First-principles data

[r2SCAN meta-GGA] Zr3TaWC5 (Cm), neutral Ta-on-Zr antisite (site 3 of 3), 30-atom cell, from the pure elements: formation enthalpy = 0.54 eV
[HSE06 hybrid DFT] Ca5Ir3O12 (P-62m, No. 189): DOS within ~0.4 eV of EF = 0.304 states/eV per atom
[HSE06 hybrid DFT] Mo7Cr (R-3m), neutral Mo-on-Cr antisite, 32-atom cell: DOS within ~0.4 eV of EF = 0.490 states/eV per atom
[optB88-vdW] Zr8C4O (P-4m2, No. 115): DOS within ~0.4 eV of EF = 0.540 states/eV per atom
[HSE06+D3(BJ)] HfVS2Se2 (C2/m, No. 12) (remark: doubtful: it includes the strain energy of another functional's geometry): enthalpy of formation = -1.27 eV per atom
[HSE06 hybrid DFT] Y2PdGa (P4/mmm), Al substituting for Ga, 1 in 8: ΔE_sub = 0.40 eV
[PET-OMAD-S (machine-learned potential)] Ti2SnN (P63/mmc, No. 194), (11-20)-oriented surface, 7.8 Å film: surface energy γ = 1.73 J m⁻²
[rVV10] HfZr3S4Se4 (P1, No. 1), neutral Vac_Se center (site 4 of 4), 24-atom cell, from the pure elements (remark: doubtful: it relaxed to a cell whose proportions differ from the given one's by over 8%): formation enthalpy = 3.34 eV
[SG4] Hg2Zn3CdS2Se4 (P1): enthalpy of formation = -0.46 eV per atom
[r2SCAN meta-GGA] In3Al4As4Sb3 (Cm, No. 8), neutral In_Sb center (site 1 of 3), 42-atom cell: mean radial shift ⟨Δr⟩ of the defect's first neighbours (negative if inward) = -0.005 Å, largest atomic shift in the host crystal = 0.089 Å
[DFT (PBEsol)] Pd5Au4Ag2 (P-1, No. 2), (010)-oriented surface, 4.8 Å film: vacuum work function = 5.18 eV
[r²SCAN+SOC] Ta6Mo (I4/mmm, No. 139), (001)-oriented surface, 11.5 Å film: DOS within ~0.2 eV of EF = 0.964 states/eV per atom